Ti4CN3 (P4/mmm), neutral missing titanium atom (next to 4 C and 2 N), 32-atom supercell | DFT (PBEsol) | electronic density of states near the Fermi level (within about 0.4 eV) 0.309 states/eV per atom
InBP2 (R3m), substitutional mercury impurity at the indium site, 1-in-7 replacement | revPBE+D3(BJ) | electronic density of states near the Fermi level (within about 0.4 eV) 0.150 states/eV per atom
monoclinic BaBiO3 (C2/m) | DFT (PBEsol) | electronic density of states near the Fermi level (within about 0.4 eV) 0.070 states/eV per atom
WMoGe2Si2 (P1) | revTPSS | electronic density of states near the Fermi level (within about 0.4 eV) 0.184 states/eV per atom
ordered W0.5Mo0.5N (P3m1) | DFT (r2SCAN) | electronic density of states near the Fermi level (within about 0.4 eV) 0.351 states/eV per atom
MgTiB4 (P6/mmm), substitutional carbon impurity at the boron site, 2.78% C doping | DFT-LDA | electronic density of states near the Fermi level (within about 0.4 eV) 0.175 states/eV per atom
Ta2CuAl (Pmmm), neutral oxygen interstitial defect, 32-atom supercell | DFT (PBE) | electronic density of states near the Fermi level (within about 0.4 eV) 0.495 states/eV per atom
CuGaI2Br2 (C2/m) | vdW-DF-cx | electronic density of states near the Fermi level (within about 0.4 eV) 0.413 states/eV per atom
ordered Ge0.125Sn0.875 (P-43m) | DFT-LDA | electronic density of states near the Fermi level (within about 0.4 eV) 0.117 states/eV per atom
TiMoS4 (P-6m2) | GFN1-xTB (tight binding) (remark: doubtful: it relaxed to a cell whose proportions differ from the given one's by over 8%) | electronic density of states near the Fermi level (within about 0.4 eV) 0.436 states/eV per atom
CoNiPt2 (I4/mmm) | DFT (PBEsol) | electronic density of states near the Fermi level (within about 0.4 eV) 1.314 states/eV per atom | spin polarisation of the electronic states near the Fermi level -42.99 % | isotropic shear modulus μ (Hill approximation) 117.2 GPa | Young's modulus E in the Hill approximation 304.6 GPa | ω_max(Γ) of the simulation cell 241.8 cm-1 | max. atomic spin moment ms 1.877 μB
α-ThSi2-type LaSi2, neutral missing lanthanum atom, 30-atom supercell | r²SCAN+SOC | electronic density of states near the Fermi level (within about 0.4 eV) 0.409 states/eV per atom
ScAuGe (P63mc), neutral Sc vacancy, 36-atom cell | DFT (PBEsol) | electronic density of states near the Fermi level (within about 0.4 eV) 0.256 states/eV per atom
OsSe2 (Pa-3), Bi substituting for Se, 1 in 16 | PW91 (remark: doubtful) | electronic density of states near the Fermi level (within about 0.4 eV) 0.260 states/eV per atom
Sn (Fm-3m), neutral hydrogen interstitial defect, 27-atom supercell | DFT-LDA | electronic density of states near the Fermi level (within about 0.4 eV) 0.549 states/eV per atom
Ga6As2PSb3 (P31m) | DFT (r2SCAN) | electronic density of states near the Fermi level (within about 0.4 eV) 0.038 states/eV per atom
Ru3PtO8 (Cmmm), substitutional nitrogen impurity at the oxygen site (site 2 of 3), 12.5% N doping | DFT (PBEsol) (remark: doubtful: the average over energy may be far from the value at the Fermi level itself, and can even change the other way) | electronic density of states near the Fermi level (within about 0.4 eV) 0.531 states/eV per atom
PtSeTe (P3m1), neutral Se-on-Te antisite, 27-atom cell | DFT (PBEsol) (remark: doubtful) | electronic density of states near the Fermi level (within about 0.4 eV) 0.328 states/eV per atom
Ta2VN3 (P-6) | DFT (PBEsol) (remark: doubtful) | electronic density of states near the Fermi level (within about 0.4 eV) 0.290 states/eV per atom
Zr3CN2 (P-3m1), Ta substituting for Zr (next to 6 N), 1 in 12 | DFT (PBEsol) | electronic density of states near the Fermi level (within about 0.4 eV) 0.299 states/eV per atom
Y2PBr3 (P4/mmm) | DFT (PBEsol) (remark: doubtful) | electronic density of states near the Fermi level (within about 0.4 eV) 0.259 states/eV per atom
ordered Ta0.25Nb0.75N (P-6m2), substitutional sulfur impurity at the nitrogen site (next to 6 Nb), 1-in-16 replacement | DFT (PBEsol) | electronic density of states near the Fermi level (within about 0.4 eV) 0.111 states/eV per atom
NbMoS4 (Pmn2_1) | GFN1-xTB (tight binding) | electronic density of states near the Fermi level (within about 0.4 eV) 0.892 states/eV per atom | ω_max(Γ) of the simulation cell 344.1 cm-1
TaNbAsP (Imm2) | DFT (PBEsol) | electronic density of states near the Fermi level (within about 0.4 eV) 0.224 states/eV per atom
WC-type WN, substitutional molybdenum impurity at the tungsten site, 12.5% Mo doping | DFT (PBEsol) | electronic density of states near the Fermi level (within about 0.4 eV) 0.502 states/eV per atom
Ti2AuCuSi4 (P-4m2) | DFT (PBE) | electronic density of states near the Fermi level (within about 0.4 eV) 0.446 states/eV per atom
Li2Ga2SiGe (P-4m2) | DFT (PBEsol) | electronic density of states near the Fermi level (within about 0.4 eV) 0.055 states/eV per atom | isotropic shear modulus μ (Hill approximation) 41.92 GPa | Young's modulus E in the Hill approximation 101.9 GPa | enthalpy of mixing ΔH_mix from the F-43m end members LiGaSi and LiGaGe 1.593 meV per atom | longitudinal acoustic velocity (polycrystalline average) 5.321 km/s | transverse wave speed cT in a polycrystalline solid 3.205 km/s
Ru2Ni3Si10 (Immm) | DFT (r2SCAN) | electronic density of states near the Fermi level (within about 0.4 eV) 0.265 states/eV per atom
WTiMo2Te8 (Pmm2), neutral missing tellurium atom (next to 1 Mo and 2 Ti), 24-atom supercell | r²SCAN+rVV10 | electronic density of states near the Fermi level (within about 0.4 eV) 0.215 states/eV per atom
NaCl-type AlAs, substitutional cadmium impurity at the aluminum site, 1-in-16 replacement | DFT-LDA | electronic density of states near the Fermi level (within about 0.4 eV) 0.407 states/eV per atom
6R-TaS2, neutral missing sulfur atom (site 1 of 4), 24-atom supercell | rVV10 | electronic density of states near the Fermi level (within about 0.4 eV) 0.574 states/eV per atom
SrCaIr3O8 (R3m) | optB86b-vdW (remark: doubtful: the average over energy may be far from the value at the Fermi level itself, and can even change the other way) | electronic density of states near the Fermi level (within about 0.4 eV) 0.475 states/eV per atom